Relaxed structures from a DFT study of the aqueous half-reaction [Cu(C3H6NO2)(H2O)4]⁺ + e⁻ ⇌ [Cu(C3H6NO2)(H2O)] + 3 H2O; ligand, in any protonation state: β-alaninate

They can include metastable forms and fragments. Learned potentials proposed many of the starting structures.

A dissolved species (3 C, 1 Cu, 14 H, 1 N and 6 O atoms, charge +1, doublet), relaxed in B3LYP-D4 in a continuum of water:
25
pbc="F F F"
Cu -0.122 0.774 -0.001
N 0.766 -0.746 -0.942
C 0.941 -1.968 -0.13
C -0.383 -2.459 0.443
C -0.978 -1.591 1.545
O -0.828 -0.313 1.476
O -1.605 -2.128 2.476
H 0.213 -0.958 -1.778
H 1.675 -0.414 -1.277
H 1.383 -2.762 -0.754
H 1.654 -1.741 0.675
H -0.257 -3.476 0.84
H -1.135 -2.526 -0.364
O -2.108 0.534 -1.34
O 0.532 2.155 -1.414
O -1.069 2.363 0.906
O 1.949 1.309 1.108
H 0.186 1.976 -2.304
H 2.055 0.719 1.871
H -0.565 3.193 0.888
H -2.53 1.383 -1.544
H -1.251 2.186 1.844
H 1.499 2.169 -1.512
H 1.935 2.199 1.492
H -1.957 0.123 -2.205

A dissolved species (3 C, 1 Cu, 12 H, 1 N and 5 O atoms, charge +1, doublet), relaxed in B3LYP-D4 in a continuum of water:
22
pbc="F F F"
Cu -0.947 0.253 0.111
N 0.211 -0.453 -1.352
C 1.492 0.258 -1.552
C 2.288 0.364 -0.258
C 1.706 1.315 0.779
O 0.422 1.39 0.898
O 2.464 1.989 1.496
H 0.392 -1.438 -1.13
H -0.329 -0.453 -2.223
H 1.266 1.256 -1.954
H 2.091 -0.279 -2.304
H 2.364 -0.632 0.215
H 3.314 0.686 -0.481
O -2.252 1.281 1.312
O -2.605 -0.575 -0.774
O -0.706 -1.494 1.594
H -0.745 -2.366 1.171
H -3.388 -0.631 -0.2
H -2.949 0.75 1.733
H 0.17 -1.462 2.008
H -1.775 1.714 2.04
H -2.485 -1.473 -1.128

A dissolved species (3 C, 1 Cu, 16 H, 1 N and 7 O atoms, charge +1, doublet), relaxed in B3LYP-D4 in a continuum of water:
28
pbc="F F F"
Cu 0.747 0.335 0.6
N -0.557 1.034 -0.752
C -1.94 0.505 -0.889
C -2.033 -0.701 -1.825
C -1.379 -1.967 -1.27
O -1.913 -2.505 -0.259
O -0.314 -2.386 -1.815
H -0.613 2.02 -0.481
H -0.095 1.027 -1.667
H -2.575 1.307 -1.295
H -2.32 0.259 0.113
H -3.103 -0.911 -1.977
H -1.594 -0.446 -2.801
O 2.225 2.066 -0.101
O -0.574 -1.178 1.72
O 2.226 -0.133 1.929
O -0.01 1.722 1.988
O 1.655 -0.987 -0.698
H 2.167 -0.509 -1.37
H 3.149 1.807 0.042
H 1.939 -0.141 2.858
H -0.008 -1.796 2.206
H -0.431 1.27 2.737
H -1.1 -1.741 1.102
H 0.679 2.285 2.38
H 2.601 -1.015 1.764
H 2.184 2.314 -1.038
H 0.987 -1.534 -1.201

A dissolved species with 12 outer waters (3 C, 1 Cu, 38 H, 1 N and 18 O atoms, charge +1, doublet), relaxed in B3LYP-D4 in a continuum of water:
61
pbc="F F F"
Cu 0.345 0.098 -0.475
N 1.079 -1.482 -1.457
C 1.071 -2.77 -0.735
C -0.318 -3.143 -0.223
C -0.815 -2.277 0.919
O -0.713 -1 0.815
O -1.324 -2.803 1.932
H 0.59 -1.582 -2.356
H 2.044 -1.244 -1.7
H 1.427 -3.567 -1.407
H 1.781 -2.699 0.101
H -0.315 -4.189 0.108
H -1.049 -3.06 -1.046
O -1.59 0.315 -1.938
O 1.384 1.388 -1.754
O -0.357 1.687 0.561
O 2.404 0.097 0.884
H 1.018 1.303 -2.673
H 2.39 -0.62 1.564
H 0.158 2.502 0.365
H -2.277 0.895 -1.527
H -0.263 1.547 1.542
H 2.334 1.098 -1.784
H 2.44 0.939 1.395
H -1.24 0.79 -2.717
O -2.497 -1.983 -3.073
H -2.279 -1.135 -2.608
H -3.28 -1.786 -3.608
O 2.264 -1.849 2.811
H 1.425 -1.655 3.293
H 2.964 -1.759 3.476
O -2.706 2.115 3.651
H -2.905 1.468 2.931
H -2.975 2.977 3.298
O 1.428 3.645 -0.182
H 1.184 4.505 -0.556
H 1.514 3.025 -0.941
O 3.854 0.368 -1.368
H 3.506 0.216 -0.452
H 4.598 0.98 -1.269
O -0.074 -1.707 -4.295
H -0.993 -1.922 -3.996
H 0.101 -2.269 -5.064
O -3.561 1.684 -0.623
H -3.426 1.209 0.233
H -3.322 2.605 -0.438
O 2.354 2.507 2.275
H 2.079 3.044 1.505
H 1.515 2.259 2.718
O -0.064 1.441 3.243
H -0.945 1.8 3.503
H -0.096 0.489 3.496
O -0.204 -1.252 3.905
H -0.438 -1.528 4.804
H -0.763 -1.794 3.294
O 0.101 0.991 -4.076
H 0.092 0.031 -4.321
H 0.167 1.492 -4.902
O -3.023 0.241 1.658
H -3.639 -0.482 1.849
H -2.164 -0.197 1.434

A dissolved species (3 C, 1 Cu, 10 H, 1 N and 4 O atoms, singlet), relaxed in B3LYP-D4 in a continuum of water:
19
pbc="F F F"
Cu -1.126 0.158 1.145
N 0.501 -0.942 1.104
C 0.86 -1.576 -0.193
C 0.877 -0.574 -1.345
C 1.932 0.526 -1.17
O 1.531 1.721 -0.993
O 3.142 0.188 -1.201
H 1.277 -0.351 1.419
H 0.428 -1.676 1.814
H 1.842 -2.069 -0.105
H 0.112 -2.354 -0.4
H 1.118 -1.127 -2.267
H -0.122 -0.129 -1.468
O -0.833 2.121 0.103
O -3 0.656 1.665
H 0.033 1.993 -0.39
H -1.503 2.27 -0.581
H -3.45 1.245 1.038
H -3.618 -0.076 1.824

A dissolved species (3 C, 1 Cu, 12 H, 1 N and 5 O atoms, singlet), relaxed in B3LYP-D4 in a continuum of water:
22
pbc="F F F"
Cu 0.975 0.097 -0.83
N 0.278 -1.653 -0.155
C -1.149 -1.809 0.23
C -1.528 -0.939 1.424
C -1.58 0.562 1.131
O -0.951 1.349 1.897
O -2.263 0.943 0.134
H 0.86 -1.933 0.641
H 0.487 -2.339 -0.885
H -1.349 -2.864 0.483
H -1.769 -1.554 -0.642
H -2.54 -1.236 1.749
H -0.845 -1.13 2.266
O -0.478 1.51 -1.811
O 1.494 1.699 0.725
O 2.579 0.723 -2.102
H -0.164 2.424 -1.745
H -1.216 1.442 -1.156
H 2.198 1.391 1.314
H 0.67 1.657 1.266
H 2.969 1.556 -1.79
H 3.323 0.103 -2.144

A dissolved species (3 C, 1 Cu, 8 H, 1 N and 3 O atoms, singlet), relaxed in B3LYP-D4 in a continuum of water:
16
pbc="F F F"
Cu 0.759 0.777 1.098
N 1.393 -0.133 -0.516
C 0.468 -1.213 -0.946
C -0.921 -0.694 -1.295
C -1.815 -0.2 -0.149
O -1.305 0.005 0.998
O -3.029 -0.01 -0.418
H 1.513 0.535 -1.284
H 2.323 -0.528 -0.357
H 0.41 -1.951 -0.131
H 0.885 -1.726 -1.828
H -1.474 -1.491 -1.817
H -0.84 0.134 -2.024
O 0.639 1.798 2.788
H -0.248 2.144 2.986
H 1.243 2.551 2.895

A dissolved species with 12 outer waters (3 C, 1 Cu, 32 H, 1 N and 15 O atoms, singlet), relaxed in B3LYP-D4 in a continuum of water:
52
pbc="F F F"
Cu 0.86 0.328 -1.235
N 0.997 -1.226 -2.361
C -0.066 -2.259 -2.234
C -1.446 -1.714 -2.574
C -1.964 -0.628 -1.635
O -1.74 -0.752 -0.392
O -2.611 0.333 -2.138
H 1.047 -0.922 -3.338
H 1.902 -1.684 -2.165
H -0.041 -2.644 -1.206
H 0.164 -3.099 -2.908
H -2.169 -2.546 -2.52
H -1.47 -1.336 -3.606
O 0.683 1.894 -0.138
H -0.152 1.8 0.405
H 1.422 1.992 0.524
O -1.673 1.442 1.113
H -1.755 0.601 0.577
H -2.2 2.084 0.581
O -2.062 -2.279 3.274
H -2.441 -1.366 3.305
H -1.778 -2.464 4.182
O -2.931 2.798 -0.935
H -2.141 3.263 -1.281
H -2.881 1.905 -1.357
O 2.473 1.831 1.832
H 1.765 1.388 2.382
H 2.736 2.629 2.314
O -0.021 -1.751 1.504
H -0.552 -1.467 0.725
H -0.695 -2.067 2.154
O 3.299 -2.891 -1.525
H 3.052 -2.766 -0.572
H 4.18 -2.496 -1.604
O 2.615 -2.477 1.083
H 1.672 -2.234 1.23
H 3.137 -1.661 1.264
O 0.423 0.557 2.973
H 0.358 -0.284 2.456
H -0.314 1.08 2.611
O -0.995 1.829 -3.908
H -0.754 2.549 -3.289
H -1.593 1.26 -3.379
O 4.221 -0.242 1.407
H 4.808 -0.32 2.174
H 3.66 0.549 1.594
O -0.431 3.747 -1.895
H -0.06 4.64 -1.95
H 0.13 3.254 -1.258
O -3.11 0.28 3.206
H -2.939 0.766 4.027
H -2.621 0.777 2.509

A dissolved species with 12 outer waters (3 C, 1 Cu, 36 H, 1 N and 17 O atoms, singlet), relaxed in B3LYP-D4 in a continuum of water:
58
pbc="F F F"
Cu 0.154 -0.381 -0.591
N -0.768 -2.141 -0.761
C -2.205 -2.26 -0.423
C -2.482 -1.895 1.032
C -2.307 -0.417 1.361
O -1.604 -0.109 2.379
O -2.884 0.433 0.627
H -0.227 -2.806 -0.197
H -0.639 -2.434 -1.732
H -2.55 -3.293 -0.6
H -2.775 -1.604 -1.096
H -3.534 -2.141 1.253
H -1.857 -2.5 1.704
O -1.429 1.085 -1.69
O 0.535 1.01 1.026
O 2.013 0.182 -1.506
H -1.023 1.924 -1.378
H -2.08 0.857 -0.993
H 1.401 0.767 1.435
H -0.152 0.776 1.683
H 2.197 1.154 -1.478
H 2.648 -0.294 -0.925
O 3.771 -2.899 -2.513
H 4.621 -2.752 -2.955
H 3.115 -2.386 -3.041
O 0.637 -1.645 3.064
H -0.188 -1.155 2.839
H 1.365 -1.016 2.89
O -1.746 2.332 3.635
H -0.832 2.564 3.858
H -1.684 1.444 3.2
O 2.815 0.002 2.086
H 3.532 0.509 2.496
H 3.223 -0.512 1.357
O -0.992 -0.638 -3.901
H -1.111 -0.035 -3.138
H -0.052 -0.907 -3.859
O 1.826 -1.295 -3.744
H 2.214 -0.854 -4.514
H 1.928 -0.652 -2.994
O 1.37 -3.348 1.062
H 1.057 -2.796 1.825
H 1.682 -4.177 1.454
O -0.254 3.234 -0.3
H -1.116 3.42 0.141
H 0.119 2.509 0.257
O 3.372 -1.751 -0.024
H 2.67 -2.348 0.331
H 3.635 -2.16 -0.883
O -5.062 4.419 0.906
H -4.878 5.226 0.403
H -4.187 3.963 0.978
O 2.206 2.892 -1.666
H 2.897 3.348 -1.162
H 1.364 3.216 -1.287
O -2.654 3.111 1.117
H -2.762 2.146 0.907
H -2.33 3.08 2.046
